* TiSiC2 (space group R3m, #160), +0.8% uniaxial strain along [0001]: PET-OMAD-S (machine-learned potential) lowest optical phonon at the zone centre (negative if imaginary) 159.4 cm⁻¹
* CdMgTe2 (space group P-4m2, #115): DFT-PBEsol lowest optical phonon at the zone centre (negative if imaginary) 42.56 cm⁻¹
* V3MoW2Si3 (space group I4mm, #107): PET-MAD-S 1.6 (machine-learned potential) lowest optical phonon at the zone centre (negative if imaginary) 72.59 cm⁻¹
* Pd3Fe (space group P4/mmm, #123): DFT-PBEsol (remark: not the ground state) lowest optical phonon at the zone centre (negative if imaginary) 104.8 cm⁻¹
* WO3 (space group Pm-3m), -1% uniaxial strain along [110]: PET-OMAD-S (machine-learned potential) lowest optical phonon at the zone centre (negative if imaginary) -199.5 cm⁻¹
* MnZnTi2O6 (space group R3): MACE-MPA-0 (machine-learned potential) lowest optical phonon at the zone centre (negative if imaginary) 125.5 cm⁻¹
* ZrHfO4 (space group P-4m2, #115): CHGNet 0.3.0 (machine-learned potential) lowest optical phonon at the zone centre (negative if imaginary) -46.54 cm⁻¹
* ZrHfN2 (space group P4/mmm, #123), +3% biaxial strain in the (001) plane, other dimensions held: DFT-PBEsol lowest optical phonon at the zone centre (negative if imaginary) 163.0 cm⁻¹
* Bi2SnNiO8 (space group C2/m, #12): PET-OMat-S (machine-learned potential) lowest optical phonon at the zone centre (negative if imaginary) -115.7 cm⁻¹
* CdI2-type MgI2: PBE+D3(BJ) lowest optical phonon at the zone centre (negative if imaginary) 66.56 cm⁻¹, mean electronic relative permittivity 4.385
* NbFeBa2O6 (space group Amm2, #38): SevenNet-0 (machine-learned potential) lowest optical phonon at the zone centre (negative if imaginary) 87.81 cm⁻¹
* NiAl2O4 (space group Fd-3m): DFT-PBEsol lowest optical phonon at the zone centre (negative if imaginary) 175.1 cm⁻¹
* Sn2NiCo (space group P4/mmm, #123): PET-OMat-S (machine-learned potential) lowest optical phonon at the zone centre (negative if imaginary) 54.74 cm⁻¹
* rocksalt AgCl (space group Fm-3m, #225), +2.4% biaxial strain in the (111) plane, other dimensions held: DFT-PBE lowest optical phonon at the zone centre (negative if imaginary) 65.39 cm⁻¹
* WMo3S8 (space group Imm2, #44): GFN1-xTB (tight binding) (remark: doubtful: it relaxed to a cell whose proportions differ from the given one's by over 8%) lowest optical phonon at the zone centre (negative if imaginary) 21.58 cm⁻¹
* Cd3ZnS4 (space group P-43m): Stillinger-Weber (force field) lowest optical phonon at the zone centre (negative if imaginary) 130.3 cm⁻¹